Calculations on an O atom (bonded to 2 In and 1 Ga at 1.83 to 2.12 Å) in a-InGaZnO$_4$ obtained at a quenching rate of 3 K ps⁻¹ (defect-free, quenched sample 2) with DFT (r2SCAN) (remark: such values missed their lab check; a learned potential made the glass) yield a ¹⁷O NMR quadrupolar coupling parameter C_Q of 5.61 MHz and an asymmetry parameter of the nuclear quadrupole interaction of 0.53.